Simulation summary

| Crystal | Space group | Theory | Stiffness coefficient c<sub>44</sub> [GPa] | Stiffness coefficient c<sub>55</sub> [GPa] | Stiffness coefficient c<sub>66</sub> [GPa] |
|---|---|---|---|---|---|
| C<sub>5</sub>Ni<sub>2</sub>Sc<sub>4</sub> | No. 25 | r²SCAN | 123 | 84.6 | 99.9 |